Calculated properties

Compound & System & Method & Remark & Result \\
\hline
gas-phase ligand exchange Ni(Me-amd)2 + BH3 → NiH(Me-amd) + BH2N(C(CH3)(NCH3))(CH3) & Me-amd: N,N'-dimethylacetamidinate & r²SCAN-D4//ωB97X-D3(BJ) & not checked against measurements; spin-contaminated & transition-state enthalpy at 298 K (relative to the separated reactants, singlet path, step 2 of 2) -107.4 kJ/mol \\
vapor-phase ligand metathesis of TiF$_4$ with Ga(CH$_3$)$_3$ giving Ti(CH$_3$)F$_3$ and Ga(CH$_3$)$_2$F & - & PBE0-D3(BJ)//ωB97X-D3(BJ) & not checked against measurements; DFT didn't confirm the whole path & transition-state enthalpy at 298 K (relative to the separated reactants, singlet path, step 1 of 2) 2.2 kJ/mol \\